1. Mo(110), with half a layer of O in threefold hollows (2×1), surface Mo atom (bonded to 2 O and 10 Mo, and to Br of the adsorbate; 1.1 Å below the adsorbate-free surface's top heavy atom) beside reacted HBr (split into Br (on Mo) and H (on Mo)), coverage 0.89 per nm²: r²SCAN on r²SCAN+rVV10 geometries (remark: other products may be lower) Bader effective charge of molybdenum in the ground state 0.71 e, Bader atomic charge q(Mo) in the core-hole final state, hole charge counted 0.24 e
2. gas-phase reaction ZnH(NMe2) → Zn + HNMe2: transition-state theory on ωB97M-V//PBE0-D3(BJ) (remark: not checked against measurements; spin-contaminated) log10[k∞(200 °C)/s⁻¹] -14.7, log10[k∞(300 °C)/s⁻¹] -9.7, log10[k∞(400 °C)/s⁻¹] -6.3
3. amorphous 5:1:3 indium-gallium-zinc oxide, In atom (neighbours O at 2.11, 2.17, 2.17, 2.18, 2.29 and 2.32 Å; nearest metal Zn at 3.25 Å; 5.1 Å from the defect) at an O vacancy (charge +1; the missing O was bonded to 3 In and 1 Zn; nearest metals In at 1.9 Å, In at 2.1 Å, In at 2.7 Å, Zn at 2.7 Å and In at 3.6 Å): LAK on r²SCAN geometries (remark: a learned potential made the glass; it may ionize in a larger cell; this form is never the stable one in HSE06) local s spin magnetization inside the PAW sphere 0.002 electrons, spin-up minus spin-down p occupancy of the atom's PAW sphere 0.001 electrons, d contribution to the atomic spin moment inside the PAW sphere 0.001 electrons
4. the transition state of the gas-phase protolysis MoOCl3 + HI → MoOCl2I + HCl, doublet path: ωB97X-D3(BJ) breaking molybdenum–chlorine bond distance 2.42 Å, bond order (Mayer) of the Mo–Cl bond undergoing cleavage 0.72, breaking hydrogen–iodine bond distance 1.77 Å, bond order (Mayer) of the H–I bond undergoing cleavage 0.63, r(Mo–I) for the bond being formed 2.78 Å, MBO(Mo···I) for the bond being formed 0.69
5. bare Ru(0001), bis(2,4-dimethylpentadienyl)ruthenium adsorbed on a full inhibitor layer of butanethiol (bound by BuSH → C4H9S* + ½ H2; 5.7 per nm²), 1.57 nm² cell: r²SCAN+rVV10 (remark: not checked against measurements) adsorption energy for molecular (undissociated) adsorption, negative if favorable -0.55 eV
6. hcp Ru(0001) / 7.3 Cl atoms per nm² / CsCl-type NiAl(110) junction, lowest layer listed first, 13 and 7 surface cells matched, strain within 1.1%, close-packed rows parallel: DFT-r2SCAN (remark: an idealized interface; a lower structure may exist) ⟨q_Bader⟩ of interlayer Cl -0.73 e, nearest-neighbor Cl-Al distance (shortest) 2.18 Å, nearest-neighbor Cl-Ni distance (shortest) 2.28 Å, nearest-neighbor Cl-Ru distance (shortest) 2.46 Å
7. Ir_3 on single-layer MoTe₂, putative global minimum, unreacted with the surface: rev-vdW-DF2 (remark: the same calculation in r2SCAN+rVV10 missed its lab check; rests on an intact structure that is metastable against reacting with the surface; a cluster changed between flat and heaped in this method; the flat form isn't level) energy per atom to break the cluster up completely into isolated adatoms on the surface 0.85 eV, adatom detachment energy (one atom, final state an isolated adatom) 2.00 eV, energy per atom relative to the bulk metal 3.20 eV, cluster binding energy per atom with respect to atoms in vacuum (> 0 if bound) 4.51 eV
8. extra Ru atom in borophosphosilicate glass with 3 B and 2 P per 14 Si, q = +3, EF = Eg/2 above the VBM, average of the lowest-energy sites of all cells: r²SCAN+rVV10 on r²SCAN geometries (remark: not checked against measurements; the glass is a bond-switching model) solution energy relative to bulk Ru 8.91 eV, formation energy with μ_Ru set to the energy of an isolated Ru atom 2.24 eV
9. gas-phase F-loss channel [FeF(CO)₄]⁺ → [Fe(CO)₄]⁺ + F: ωB97M-V//ωB97X-D3(BJ) (remark: not checked against measurements; far from the other functionals; a ground state's spin is unsure) dissociation energy at 0 K 3.49 eV
10. the reaction cyclo[C(CH2CH3)(SiCl3)CHCHCHCH]* → (EtCp)* + SiCl3* on Si-terminated NiSi2(111): rev-vdW-DF2 (remark: not checked against measurements) reaction energy for separately adsorbed reactants and products -0.88 eV
11. the gas-phase insertion TiCpCl3 + SiH2 → Ti(SiH2Cl)CpCl2: r²SCAN-D4//ωB97X-D3(BJ) (remark: the same calculation in ωB97M-V missed its lab check on transition metals' reaction enthalpies) heat of reaction ΔH at 298 K -196.2 kJ/mol
12. Si(111) with one H on each top Si atom, etch step (*Si)3SiH + HF(g) + H2O(g) → (*Si)2SiHF + *SiH + H2O(g) (HF breaking the Si-Si back bond, with H2O as the proton's relay), 1.15 nm² slab cell: RPBE//r²SCAN+rVV10 (remark: not checked against measurements) co-adsorption energy of both molecules before reaction (negative if bound) -0.19 eV, ΔEr from isolated reactants to desorbed products 0.17 eV, ΔE from separated reactants to adsorbed products, prior to desorption 0.15 eV, E_des of the gaseous product 0.02 eV